First-principles data

face-centered cubic iridium, neutral oxygen interstitial defect, 27-atom simulation cell by PBEsol => density of states within about 0.4 eV of the Fermi level 0.957 states/eV per atom
CoNiSi4 (P4/mmm, No. 123), iron on the nickel site, sublattice concentration 1/4 by LDA => density of states within about 0.4 eV of the Fermi level 0.272 states/eV per atom
HfZrSe2Te2 (P2/m), neutral Hf-on-Zr antisite, 24-atom cell by PBE+D3(BJ) => density of states within about 0.4 eV of the Fermi level 0.237 states/eV per atom
ordered TaW0.5Mo0.5 (C2/m, No. 12), bismuth on the tungsten site, 20% Bi-doped by vdW-DF => density of states within about 0.4 eV of the Fermi level 0.700 states/eV per atom
In2CO (R3m) by vdW-DF-cx => density of states within about 0.4 eV of the Fermi level 0.188 states/eV per atom
Ga6N5P (P3m1) by LAK => density of states within about 0.4 eV of the Fermi level 0.031 states/eV per atom
alpha-scandium by PBE => density of states within about 0.4 eV of the Fermi level 1.640 states/eV per atom
Ca2Si3C (R32, No. 155) by PBEsol+D3(BJ) => density of states within about 0.4 eV of the Fermi level 0.298 states/eV per atom
W2CSi (P63/mmc), neutral C interstitial, 32-atom cell by PBEsol => density of states within about 0.4 eV of the Fermi level 0.502 states/eV per atom
Ti2NbCN2 (P3m1, No. 156) by LAK => density of states within about 0.4 eV of the Fermi level 0.383 states/eV per atom
ordered Si0.5Ge0.125Sn0.375 (R3m, No. 160), neutral silicon antisite on the germanium site, 32-atom simulation cell by RPBE => density of states within about 0.4 eV of the Fermi level 0.135 states/eV per atom
CaCu5 (P6/mmm, No. 191), tantalum on the calcium site, 16.7% Ta-doped by PBEsol => density of states within about 0.4 eV of the Fermi level 0.458 states/eV per atom
ordered NbWS1.5Se2.5 (P3m1, No. 156), neutral missing sulfur atom (site 3 of 3), 36-atom simulation cell by GFN1-xTB (tight binding) => density of states within about 0.4 eV of the Fermi level 0.560 states/eV per atom
TiTaAl2 (P2/m, No. 10), tin on the aluminum site (next to 6 Al, 2 Ta and 4 Ti), sublattice concentration 1/18 by r2SCAN => density of states within about 0.4 eV of the Fermi level 0.790 states/eV per atom
HgMnO3 (Pm-3m, No. 221), neutral missing manganese atom, 40-atom simulation cell by r2SCAN (remark: doubtful) => density of states within about 0.4 eV of the Fermi level 0.382 states/eV per atom, spin polarisation near the Fermi level 27.98 %
SrZrNi4P4 (C2/m, No. 12) by PBE+U => density of states within about 0.4 eV of the Fermi level 0.299 states/eV per atom